{"compound": "P-for-Ni substitution at the Σ11 (113)[11̄0] symmetric tilt grain boundary in cubic fluorite-type NiSi₂", "system": "Γ = 1/0.72 atoms/nm²", "method": "DFT (PBEsol)", "remark": "not checked against measurements", "E_seg at the most stable segregation site, relative to a substitutional site in bulk NiSi₂ (negative if bound) [eV]": -1.19}